1. B$_{2}$H$_{6}$ adsorption on hydroxylated hexagonal La$_{2}$O$_{3}$(0001), OH coverage 10.0 nm⁻², coverage 0.83 per nm², intact: r2SCAN+rVV10 (remark: one of several forms of this termination; the surface is metastable, as it has a lower form; at best metastable, as a reacted form is lower in r2SCAN+rVV10) min. nonbonded d(H···La), H in adsorbate, La in surface 3.12 Å, maximum change in B–H bond length upon adsorption 0.018 Å